Computed values

When Al$_{3}$Fe$_{5}$ (Im$\bar{3}$m) is calculated with MACE-MPA-0 (machine-learned potential), the lowest zone-center optical phonon frequency (negative if imaginary) is 90.02 cm^-1. When BiSr$_{2}$SbO$_{6}$ (R$\bar{3}$) (pressurized to 2 GPa) is calculated with PBEsol, the lowest zone-center optical phonon frequency (negative if imaginary) is 72.40 cm^-1, the one-third of the trace of the high-frequency dielectric tensor is 5.107, the long-wavelength index of refraction (isotropic average) is 2.260 and the birefringence Δn (n$_{e}$ − n$_{o}$) is -0.102. We ran HISS on In$_{2}$ScYN$_{4}$ (P4mm) ((001) in-plane biaxial strain of +2%) and found that its lowest zone-center optical phonon frequency (negative if imaginary) is 97.85 cm^-1. When Cd$_{6}$MgSe$_{6}$Te (R3m) is calculated with r2SCAN, the lowest zone-center optical phonon frequency (negative if imaginary) is 18.42 cm^-1. When Au$_{4}$HfSi (Cmmm) is calculated with PBEsol, the lowest zone-center optical phonon frequency (negative if imaginary) is -41.81 cm^-1. We ran PBEsol on hexagonal barium dibromide (uniaxial strain ∥ [1$\bar{1}$00]: +1.5%) and found that its lowest zone-center optical phonon frequency (negative if imaginary) is 39.57 cm^-1, its one-third of the trace of the high-frequency dielectric tensor is 3.885 and its long-wavelength index of refraction (isotropic average) is 1.971. As measured, unstrained BaBr2 (Pnma) has a refractive index of 1.793 (at 589 nm). We ran r2SCAN on ordered CaS$_{0.25}$Se$_{0.75}$ (Cmmm) ((001) in-plane biaxial strain of -3.6%) and found that its lowest zone-center optical phonon frequency (negative if imaginary) is 86.08 cm^-1, its one-third of the trace of the high-frequency dielectric tensor is 5.096 and its long-wavelength index of refraction (isotropic average) is 2.257. We ran HSE06 on RbCs$_{2}$SbF$_{6}$ (Fm$\bar{3}$m) and found that its lowest zone-center optical phonon frequency (negative if imaginary) is -80.55 cm^-1. We ran MACE-MPA-0 (machine-learned potential) on Ga$_{4}$NP$_{2}$Sb (P3m1) (uniaxial strain ∥ [1$\bar{1}$00]: -2%) and found that its lowest zone-center optical phonon frequency (negative if imaginary) is 40.81 cm^-1. We ran LDA on Cs2SrOsO6 (Fm-3m) and found that its lowest zone-center optical phonon frequency (negative if imaginary) is 86.72 cm^-1. When LaSr$_{2}$NaSe$_{4}$ (P2/m) is calculated with PBEsol, the lowest zone-center optical phonon frequency (negative if imaginary) is 60.99 cm^-1, the one-third of the trace of the high-frequency dielectric tensor is 5.878 and the long-wavelength index of refraction (isotropic average) is 2.425. When GaSrN (P4/nmm) (uniaxial strain ∥ [100]: -2%) is calculated with r2SCAN, the lowest zone-center optical phonon frequency (negative if imaginary) is 57.10 cm^-1. When Zr$_{2}$HfC$_{2}$ (R$\bar{3}$m) is calculated with PBEsol, the lowest zone-center optical phonon frequency (negative if imaginary) is 131.3 cm^-1, the e-ph resistivity at 300 K (I ∥ ab) is 14.57 μΩ-cm, the phonon-limited resistivity along the c axis at 300 K is 38.24 μΩ-cm, the total EPC strength λ is 0.162 and the mean free path l$_{e}$ of conduction electrons at 300 K is 12.02 nm. We ran PBEsol on AlGa$_{2}$InP$_{4}$ (R3m) and found that its lowest zone-center optical phonon frequency (negative if imaginary) is 53.14 cm^-1, its orientation-averaged phonon thermal conductivity at 300 K is 30.01 W m-1 K-1, its lattice thermal conductivity perpendicular to the c axis at 300 K is 35.57 W m-1 K-1 and its isotropic average of the lattice thermal conductivity tensor at 300 K in the absence of isotopic disorder is 30.71 W m-1 K-1. When Mg2Al2S3Te2 (P-3m1) (-1.6% biaxial strain in the (0001) plane) is calculated with rVV10, the lowest zone-center optical phonon frequency (negative if imaginary) is 31.26 cm^-1. When In$_{3}$Ag$_{4}$Cu (P$\bar{6}$m2) is calculated with PET-OMat-S (machine-learned potential), the lowest zone-center optical phonon frequency (negative if imaginary) is 13.59 cm^-1.